Crystal & Symmetry & Case & Functional & Remark & Result \\
\hline
Zn2Si2As3P & C2 & - & r2SCAN & without LO-TO splitting & ω$_{max}$(Γ) 456 cm⁻¹ \\
orthorhombic TaAgO$_{3}$ & - & holes & r²SCAN + spin-orbit coupling & - & largest ratio of power factor to scattering time at 300 K 19 ×10¹⁰ W/(m K² s); largest ratio of power factor to scattering time at 600 K 27 ×10¹⁰ W/(m K² s); largest ratio of power factor to scattering time at 900 K 26 ×10¹⁰ W/(m K² s) \\
NbFeMn$_{2}$O$_{6}$ & #146 & at 600 K & r²SCAN+U & - & κ$_{lat}$ 2.8 W/m·K; lattice thermal conductivity without isotope scattering 2.8 W/m·K; κ$_{lat}$ (grain size 100 nm) 2.4 W/m·K; thermal diffusivity due to phonons 0.80 mm²/s; C$_{V}$ 3.48 MJ/(m³ K); heat-capacity-weighted mean anharmonic linewidth relative to frequency (%) 6.9 \\
MgHg4Te5 & I-4m2 & - & HSE06 + spin-orbit coupling & - & undoped Seebeck coefficient at 300 K in the density-of-states scattering model -326 μV K⁻¹; undoped Seebeck coefficient at 600 K in the density-of-states scattering model -152 μV K⁻¹; undoped Seebeck coefficient at 900 K in the density-of-states scattering model -105 μV K⁻¹ \\
Na3TlBr6 & P21/c & - & r²SCAN+rVV10 & - & mean on-site force constant Φ$_{ii}$ of Na 25 N/m; mean on-site force constant Φ$_{ii}$ of Tl 117 N/m; mean on-site force constant Φ$_{ii}$ of Br 47 N/m \\
Pt$_{4}$SrP$_{6}$ & #15 & - & HSE06 + spin-orbit coupling & - & Seebeck coefficient along the most conductive principal axis at 600 K without doping -451 μV K⁻¹; Seebeck coefficient along the most conductive principal axis at 900 K without doping -336 μV K⁻¹; zero-doping Seebeck coefficient at 600 K in the second most conductive principal direction -11 μV K⁻¹; zero-doping Seebeck coefficient at 900 K in the second most conductive principal direction -9 μV K⁻¹; thermopower S at 600 K (undoped, direction of third-highest electrical conductivity) 27 μV K⁻¹; thermopower S at 900 K (undoped, direction of third-highest electrical conductivity) -16 μV K⁻¹ \\
GaSr$_{3}$Na$_{3}$P$_{4}$ & #186 & - & r²SCAN+rVV10 and r²SCAN & - & average ħω_LO 32 meV \\
NbCu$_{3}$Se$_{2}$S$_{2}$ & #35 & - & r2SCAN & - & C$_{44}$ 20.3 GPa; C$_{55}$ 20.0 GPa; C$_{66}$ 37.6 GPa \\
ZnCuPdMg$_{3}$Y$_{3}$ & #174 & - & r2SCAN & - & free-carrier plasma frequency 3.7 eV; root-mean-square Fermi velocity 0.39 ×10⁶ m/s; DOS at E$_{F}$ summed over both spin channels 0.76 per eV per atom; λ$_{e}$-ph 0.44; λ$_{tr}$ 0.48; phonon energy at which the cumulative transport electron-phonon coupling reaches half its total 13 meV \\
BiRbS$_{2}$ & #166 & holes & r²SCAN + spin-orbit coupling & The undoped crystal's own electrons and holes change the coefficient by 10 μV/K or more up to 10¹⁸ per cm³ at 900 K, and the second set's often at heavier doping and lower temperature too. Those values hang on the gap, and on giving electrons and holes the same relaxation time. r2SCAN usually makes a gap too narrow. HSE06 gives these bands a gap of 1.49 eV & Seebeck coefficient α for a doping density of 1e+18/cm³ at 300 K 776 μV K⁻¹; Seebeck coefficient α for a doping density of 1e+19/cm³ at 300 K 578 μV K⁻¹; Seebeck coefficient α for a doping density of 1e+20/cm³ at 300 K 380 μV K⁻¹; Seebeck coefficient α for a doping density of 1e+21/cm³ at 300 K 186 μV K⁻¹ \\
chalcopyrite AlAgSe$_{2}$ & - & electrons & HSE06 + spin-orbit coupling & - & largest ratio of power factor to scattering time at 300 K 1.7 ×10¹⁰ W/(m K² s); largest ratio of power factor to scattering time at 600 K 4.5 ×10¹⁰ W/(m K² s); largest ratio of power factor to scattering time at 900 K 8.1 ×10¹⁰ W/(m K² s) \\
LiRbCl$_{2}$ & #63 & - & r²SCAN+rVV10 & - & average vibrational frequency of the rubidium atoms 75 cm⁻¹; average vibrational frequency of the lithium atoms 333 cm⁻¹; average vibrational frequency of the chlorine atoms 132 cm⁻¹ \\
CaB4O6F2 & P-1 & - & r2SCAN & - & wavenumber ν̃ of the most intense IR line 1115 cm⁻¹; IR intensity of the most intense mode 2201 km/mol; total infrared absorption intensity 10499 km/mol; largest ω$_{LO}$ among the polar modes 1529 cm⁻¹ \\
Ga2SSeTe & Cc & at a temperature of 300 K & r²SCAN+rVV10 & - & size of cubic forces relative to harmonic forces in per cent for classical thermal motion 18; 100 × τ$_{4ph}$⁻¹/τ$_{total}$⁻¹ for heat-carrying modes 26; coherence contribution to lattice thermal conductivity in percent 3 \\
ScTbGe & #139 & - & r2SCAN & - & rms atomic displacement of terbium per Cartesian direction at 0 K 0.035 Å; rms atomic displacement of scandium per Cartesian direction at 0 K 0.049 Å; rms atomic displacement of germanium per Cartesian direction at 0 K 0.042 Å \\
SnSrBa & #62 & at 600 K & r2SCAN & - & κ$_{L}$ ∥ a (within one 100 nm grain) 0.45 W/m·K; intragrain lattice thermal conductivity along b for a grain size of 100 nm 0.51 W/m·K; c-axis κ$_{ph}$ within one 100 nm crystallite 0.53 W/m·K \\